Computed values

B-tantalum pentoxide [C2/c], Se atom occupying an O lattice site, on the 8f site with 2 Ta neighbours at a mean 1.92 Å by hybrid DFT (HSE06) (remark: the host's gap is unsure) -> (4+/2+) thermodynamic transition level above the valence band edge 2.72 eV, (4+/2+) thermodynamic transition level below the conduction band edge 2.04 eV, (2+/0) thermodynamic transition level above the valence band edge 2.82 eV, (2+/0) thermodynamic transition level below the conduction band edge 1.94 eV
ZnTe [F-43m], Sn on Zn's site by G0W0@r2SCAN + r2SCAN+rVV10 relaxation energies (remark: spin-orbit coupling matters here, and is left out; not converged with the cell's size; not checked against measurements) -> (2+/+) thermodynamic transition level above the valence band edge 0.78 eV, (+/0) thermodynamic transition level above the valence band edge 1.08 eV
Mo_S–V_S complex with the vacancy across the layer in free-standing monolayer 2H-MoS2 by r2SCAN+rVV10 + spin-orbit coupling (remark: such values missed their lab check) -> (+/0) thermodynamic transition level above the valence band edge 0.32 eV, (+/0) thermodynamic transition level below the conduction band edge 1.41 eV, charge-state transition energy E(+1/0) on the absolute vacuum scale -5.81 eV, (0/-) thermodynamic transition level above the valence band edge 1.57 eV, (0/-) thermodynamic transition level below the conduction band edge 0.16 eV, charge-state transition energy E(0/-1) on the absolute vacuum scale -4.55 eV
h-BN [P63/mmc], interstitial Ru by hybrid DFT (HSE06) (remark: a lower state may be missing; less sure for a partly filled d or f shell; the host's gap may be too narrow; this method missed its lab check) -> (2+/+) thermodynamic transition level above the valence band edge 1.58 eV, (2+/+) thermodynamic transition level below the conduction band edge 3.94 eV, (+/0) thermodynamic transition level above the valence band edge 2.80 eV, (+/0) thermodynamic transition level below the conduction band edge 2.72 eV, (0/-) thermodynamic transition level above the valence band edge 4.73 eV, (0/-) thermodynamic transition level below the conduction band edge 0.78 eV
beta-Si3N4 [P63/m], Nb on Si's site, net spin 2 μB at charge -1 and 1 μB at charge -2 by hybrid DFT (HSE06) -> (-/2-) thermodynamic transition level above the valence band edge 5.14 eV, (-/2-) thermodynamic transition level below the conduction band edge 0.63 eV
corundum-type gallium oxide, Pd atom occupying a Ga lattice site by hybrid DFT (HSE06) (remark: less sure for a partly filled d or f shell; the host's gap may be too narrow) -> (+/0) thermodynamic transition level above the valence band edge 2.72 eV, (+/0) thermodynamic transition level below the conduction band edge 1.92 eV, (0/-) thermodynamic transition level above the valence band edge 3.20 eV, (0/-) thermodynamic transition level below the conduction band edge 1.44 eV
α-quartz GeO2 [P3121], B on Ge's site by r2SCAN with HSE06 band edges + a polaron self-interaction correction (remark: the host's gap may be too narrow; the carriers probably lie mostly on the host's atoms; this method missed its lab check) -> (0/-) thermodynamic transition level above the valence band edge 2.52 eV, (0/-) thermodynamic transition level below the conduction band edge 2.96 eV
hafnium oxide [Pca2_1], C atom occupying a Hf lattice site by DD-RSH-CAM (remark: a charge may not be stable) -> (+/0) thermodynamic transition level above the valence band edge 1.72 eV, (+/0) thermodynamic transition level below the conduction band edge 5.38 eV, (2-/3-) thermodynamic transition level above the valence band edge 5.84 eV, (2-/3-) thermodynamic transition level below the conduction band edge 1.27 eV, (3-/4-) thermodynamic transition level above the valence band edge 5.87 eV, (3-/4-) thermodynamic transition level below the conduction band edge 1.23 eV